Calculated properties

compound & space group & theory & result \\
\hline
TiIr2 & Pnma & HSEsol & calculated electronic band gap 0.00 eV \\
monoclinic GeLi2Se3 & Cm & GGA-PBEsol & theoretical density 3.853 g/cc; mean distance to the closest neighbouring atom 2.345 angstrom; lattice parameter a 6.966 angstrom; b 12.29 angstrom; c-axis length 6.699 angstrom; cell angle beta (conventional cell) 103.7 ° \\